Calculations on AgAlTe2 [I-42d] (-1.6% uniaxial strain along [110]) with DFT (r2SCAN) yield a static dielectric constant κ of 9.5. Calculations on Tl3AsO4 [P63] with DFT (PBEsol) yield a static dielectric constant κ of 13.2.